Simulation summary

MoTe2 [Pa-3], (001) surface, 10.1 Å film by PBE (remark: doubtful: the cells may differ in a second way, such as a distortion that only some of them made, so their differences needn't come from the stated change) -> total magnetic moment per atom 0.40 Bohr magnetons per atom